DFT results

- TbY₃Au₂As₄ (#194): r2SCAN cell volume per atom 23 Å³/atom
- Be₂SbI (#33): r2SCAN cell volume per atom 24 Å³/atom
- CaPbSiO5 (C2/c): r2SCAN cell volume per atom 13 Å³/atom
- ordered Ga₀.₇₅Al₁.₂₅O₃ (#12): r2SCAN cell volume per atom 10 Å³/atom
- Be₆Al₂O₉ (#162): r2SCAN cell volume per atom 8 Å³/atom
- ZrTa₃N₆ (#1): r2SCAN cell volume per atom 13 Å³/atom
- Na₄Ga₃Ge₃O₁₂(OH) (#161): r2SCAN cell volume per atom 15 Å³/atom
- W₄Si₈N₁₆F (#186): r2SCAN cell volume per atom 12 Å³/atom
- Nb₂S (#194): r2SCAN+D4 cell volume per atom 17 Å³/atom
- HfOsN₄ (#63): r2SCAN+rVV10 cell volume per atom 14 Å³/atom
- Nb11VB23H (Cm): r2SCAN cell volume per atom 9 Å³/atom
- Ru₂Al₂Ge (#139): r2SCAN cell volume per atom 14 Å³/atom